DFT results

## 2H-AlN, C on the Al site, charge 0, spin 1/2, about Cs symmetry, nucleus: Al with 4 N at 1.87 to 2.03 Å, 3.15 Å from the atom with the most spin
HSE06 results
remark: the isotropic part lacks core polarization
smallest-magnitude principal value of the ²⁷Al hyperfine tensor: 79.5 MHz
principal ²⁷Al hyperfine coupling of second-largest magnitude: 79.7 MHz
principal ²⁷Al hyperfine coupling of largest magnitude: 93.7 MHz

## IrAl (Pm-3m), free-standing 0.81 nm diameter [111] nanowire, 20 atoms per repeat, as Al10Ir10, 300 K, current along the wire
PBEsol + non-self-consistent spin-orbit coupling on rescaled r2SCAN geometries results
remark: not checked against measurements
ballistic-limit conductance (chemical potential shift Δμ = -0.2 eV): 3.14 G₀
ballistic-limit conductance (chemical potential shift Δμ = -0.1 eV): 2.79 G₀
ballistic-limit conductance (chemical potential shift Δμ = +0.1 eV): 2.87 G₀
ballistic-limit conductance (chemical potential shift Δμ = +0.2 eV): 1.75 G₀

## O at an interstitial site in amorphous In-Zn oxide (In:Zn = 1:1 at. ratio), incorporated as peroxide when the defect charge is 0, one O forming bonds of 2.16 and 2.16 Å to In, the other of 2.01 Å to Zn and 2.23 Å to In
HSE06 results
remark: a learned potential made the glass; not checked against measurements, and a related check on crystals missed; a single hole may be bound too weakly; one site in one model
E_CBM - E(0/1-): -0.14 eV
E_CBM - E(1-/2-): 1.13 eV
acceptor ionization energy (0/1-): 2.23 eV
E(1-/2-) - E_VBM: 0.97 eV

## the gas-phase dissociation MgH(OEt) → Mg(OEt) + H
ωB97M-V//ωB97X-D3(BJ) results
remark: not checked against measurements
bond dissociation energy D_0: 3.09 eV

## alpha-Al2O3 (R-3c), vacancy of O, charge -1, spin 1/2, about C1 symmetry, nucleus: Al with 3 O at 1.92 to 2.03 Å, 2.68 Å from the atom with the most spin
HSE06 results
remark: this charge is never the stable one; the isotropic part lacks core polarization
smallest-magnitude principal value of the ²⁷Al hyperfine tensor: -31.8 MHz
principal ²⁷Al hyperfine coupling of second-largest magnitude: -39.0 MHz
principal ²⁷Al hyperfine coupling of largest magnitude: 42.8 MHz

## pristine Co(0001), surface Co atom (bonded to 9 Co, and to 3 C of the adsorbate; 0.3 Å above the adsorbate-free surface's top heavy atom) beside intact adsorbed hexafluorobutadiene, θ = 1.19 nm⁻²
PBEsol ΔSCF on r2SCAN+rVV10 geometries results
remark: its lab check passed, but had no case like this; about the mean of a spin-split line
cobalt 2p3/2 core-electron binding energy shift (ΔCEBE) from the same level in the substrate: 0.12 eV

## amorphous SiO2 with 4.1 OH per nm², reaction [CHO2]* + Mo(CO)6 → [CHO2]Mo(CO)5* + CO at a full inhibitor layer of HCOOH (bound by HCOOH + OH* → CHO2* + H2O; 4.1 per nm²), less one molecule per cell,, 1.45 nm² cell, gas at 10 Pa
transition-state theory on optB88-vdW//r2SCAN+rVV10 results
remark: not checked against measurements; from a constrained structure, not a true saddle; one patch of a glass that a learned potential made; the slab has a lower form; with estimated vibrations
Arrhenius activation energy of the reaction from the adsorbed state at 250 °C: 1.50 eV
log k (base 10, k in s⁻¹) for the surface reaction from the adsorbed state at 250 °C: -1.5
log10 of the backward rate constant (s⁻¹) at 250 °C: 6.7
lg of the reactive collision probability at the surface at 250 °C: -8.9

## amorphous HfO2 on amorphous In3GaZn2O8, In atom (bonded to 6 O at 2.07 to 2.38 Å; 4.7 Å into the amorphous In3GaZn2O8 from the interface) in a stack
PBEsol ΔSCF on HSE06 geometries results
remark: atoms' shifts narrowly missed their lab check; one small model of the interface
In 3d chemical shift from the average binding energy in the bulk-like region of the amorphous In3GaZn2O8: 0.08 eV
initial-state shift ΔE_B of the In 3d level relative to its mean in the interior of the amorphous In3GaZn2O8: 0.10 eV
In 3d final-state shift vs. the mean BE inside the a-In3GaZn2O8 layer: -0.02 eV

## amorphous In-Ga-Zn-O (In:Ga:Zn = 1:2:1), O atom (bonded to 2 Ga and 1 Zn; 2.76 Å from the defect) at an O vacancy holding one H (charge -1; as H on metal; the missing O was bonded to 3 Ga; nearest metals Ga at 1.4 Å, Zn at 2.0 Å, Ga at 2.3 Å, Zn at 3.0 Å and Ga at 3.2 Å)
r2SCAN results
remark: not checked against measurements; a learned potential made the glass; metals trap two of the electrons, and in HSE06 such forms are almost never as stable as charge +1; without the cell's charged background, about 0.2 eV higher per unit of positive charge; with the core hole its sign may differ
initial-state O 1s binding energy relative to the average for oxygen in the defect-free film: -0.21 eV
ΔE_B(O 1s, initial state) with respect to the same site in the defect-free cell: 0.35 eV

## Mo substituting for Sc at the Σ5 (310)[001] symmetric tilt grain boundary in L12 Al3Sc, substituting for Sc 0.4 Å from the boundary plane, one solute atom per 1.06 nm²
r2SCAN results
remark: not checked against measurements
E_seg relative to a substitutional site in bulk Al3Sc (negative if bound): -0.07 eV

## Si(001)-(2×1):H surface, apart from the reacting sites, reaction C2H4(g) → C2H4* (addition to dangling bonds; one C atom bonds to each site) at the two atoms of one dimer (bare Ge and bare Ge), 2.36 nm² slab cell
rev-vdW-DF2//r2SCAN+rVV10 results
remark: not checked against measurements
E_ads before reaction (negative = bound): -0.61 eV
reaction energy with the separated reactants as the zero of energy, to the product: -1.27 eV

## a-InGaZnO4 model prepared by cooling at 3 K/ps, O vacancy (charge +1; the missing O was bonded to 3 In and 1 Zn; nearest metals In at 2.1 Å, Zn at 2.2 Å, In at 2.6 Å, In at 3.1 Å and In at 3.3 Å)
HSE06 results
remark: not checked against measurements; a learned potential made the glass; it may ionize in a larger cell
energy with respect to the mean of the two adjacent charge states (positive means this state is never stable): 0.55 eV

## (111) surface of silicon with one H atop every top-layer Si atom, etch step F2(g) → F (on a further Si) + F (on the site's own Si), with the surface's Si-Si (the named bond) and Si-Si parted (the first reaction of F2 near the Si-Si back bond of (*Si)2SiF2; once the site has reacted with 1 HF), lateral cell area of 1.15 nm²
rev-vdW-DF2//r2SCAN+rVV10 results
remark: not checked against measurements
E_ads before reaction (negative = bound): -0.09 eV
reaction energy with the separated reactants as the zero of energy: -5.91 eV

## HCl adsorbed on amorphous HfO2 with 6.7 F per nm², coverage 0.84 per nm², intact
r2SCAN+rVV10 results
remark: one small patch, and a learned potential made the glass; the surface is metastable, as it has a lower form; at best metastable, as a reacted form is lower in r2SCAN+rVV10
net atoms-in-molecules (Bader) charge on the adsorbate: 0.06 e
change in vacuum level on adsorption: -0.29 eV

## aqueous-phase reaction of HF with the cyclic silicon nitride cluster Si(NH2)2NH(SiH2NH)3 that breaks the Si–N bond of Si(NH2)2-NH, with 3 extra explicit water molecules and 1 M etchant, via an associative route
ωB97M-V/C-PCM//B3LYP-D4 results
remark: this method missed its lab check
Gibbs free energy of the product complex relative to the separated reactants at 25 °C: -66.9 kJ mol⁻¹

## gas-phase reaction ZrCp2(NEt2)2 → ZrCp2(NEt2) + NEt2
a collision-limit estimate on ωB97M(2)//PBE0-D3(BJ) results
remark: not checked against measurements
upper-limit estimate of log10(k_∞ / s⁻¹) at T = 200 °C: -10.4
upper-limit estimate of log10(k_∞ / s⁻¹) at T = 300 °C: -5.0
upper-limit estimate of log10(k_∞ / s⁻¹) at T = 400 °C: -1.1